DFT results

A Ni dopant on a Cu site (site 2 of 3) in tetragonal Cu3AuPd4 (P4/mmm, No. 123) (1 out of 12) was studied in GGA-PBEsol, where its a-axis length equals 3.846 Å, its lattice parameter c equals 7.412 Å, its ⟨dNN⟩ (dopant site, 12-fold coordination) equals 2.632 Å and its change in cell volume per atom equals -0.187 %.

Within GGA-PBEsol, a neutral vacancy on the Ta sublattice in tetragonal ordered Ta0.5Nb0.5Ru3 (I4/mmm, No. 139) (pure-element reservoirs, 32-atom supercell) is found to have a ΔEf of 4.70 eV.

Within HSE, a Nb dopant on a Ti site (site 2 of 4) in tetragonal AlCu3Ti4 (P4mm, No. 99) (1 out of 16) is found to have an electronic density of states near the Fermi level (within about 0.4 eV) of 0.353 states/eV per atom.

Within GGA-PBEsol, neutral H in an interstitial position in monoclinic ZnAgAu6Sr2 (C2/m, No. 12) (cell size N_atoms = 30) is found to have an electronic density of states near the Fermi level (within about 0.4 eV) of 0.338 states/eV per atom.

An Au dopant on an Ir site (site 1 of 2) in tetragonal Al2NiIr2MnTi2 (P-4m2, No. 115) (1 out of 8) was studied in mBEEF (remark: doubtful: it includes the strain energy of another functional's geometry), where its energy of substitution equals 1.32 eV.

Neutral interstitial Ge in orthorhombic Ba3Ge4 (Cmmm, No. 65) (Ba-rich limit, 28-atom supercell) was studied in r²SCAN (remark: doubtful: it includes the strain energy of another functional's geometry), where its ΔEf equals 2.31 eV.

Within GGA-PBEsol, a Na dopant on a Nb site in cubic Co2Nb (Fd-3m, No. 227) (1 out of 8) is found to have an electronic density of states near the Fermi level (within about 0.4 eV) of 1.430 states/eV per atom, a spin polarization P close to the Fermi level of -5.18 % and a maximum spin magnetic moment on a single atom of 0.206 μ_B.

Within r²SCAN, the (11-20) surface of FePt2 (P63/mmc) (8.6 Å film) is found to have a workfunction of 5.11 eV.

Within HSEsol, an O dopant on a N site (site 2 of 2) in hexagonal Ta2CN (P-6m2, No. 187) (O doping level: 25%) is found to have an electronic density of states near the Fermi level (within about 0.4 eV) of 0.306 states/eV per atom.

A Fe dopant on a Co site in monoclinic Co4Zr3Ge4 (C2/m, No. 12) (1 out of 12) was studied in GGA-PBEsol (remark: doubtful: it relaxed to a cell whose proportions differ from the given one's by over 8%), where its electronic density of states near the Fermi level (within about 0.4 eV) equals 0.764 states/eV per atom, its spin polarization P close to the Fermi level equals -5.77 %, its cell spin magnetic moment equals 1.581 μ_B and its maximum spin magnetic moment on a single atom equals 1.008 μ_B.

Within r²SCAN, a neutral V vacancy (site 2 of 4) in V8GaC4 (P-1) (26-atom cell, from the pure elements) is found to have a ΔEf of 3.52 eV.

Pd substituting for Cu (site 4 of 4) in Ag3Cu2 (P4mm) (1 in 16) was studied in r²SCAN, where its a-axis length equals 2.890 Å, its lattice parameter c equals 18.03 Å, its ⟨dNN⟩ (dopant site, 8-fold coordination) equals 2.567 Å and its change in cell volume per atom equals 0.661 %.

Within rVV10, trigonal VNbI6 (P-31m, No. 162) (remark: doubtful: the moment doesn't fit the electron count, so bands are partly filled on this k-mesh) is found to have an electronic density of states near the Fermi level (within about 0.4 eV) of 0.678 states/eV per atom, a spin polarization P close to the Fermi level of 60.58 % and a maximum spin magnetic moment on a single atom of 2.207 μ_B.

Within DFT-LDA, cubic Cs2PoI6 (Fm-3m, No. 225) is found to have a calculated minimum vertical band gap of 1.848 eV.

the tetragonal NaPoSe2(101) surface (I41/amd, No. 141) (film 10.7 angstroms in thickness) was studied in r²SCAN, where its ⟨dNN⟩ equals 2.834 Å, its extent of the slab's atomic coordinates along the surface normal equals 9.022 Å and its shortest interatomic contact equals 2.709 Å.

A neutral Ge vacancy (site 2 of 3) in Sr2Pt3AuGe4 (P-4m2) (30-atom cell) was studied in r²SCAN, where its mean outward displacement of first-shell atoms from the defect site equals 0.107 Å and its largest displacement magnitude among host-lattice atoms equals 0.196 Å.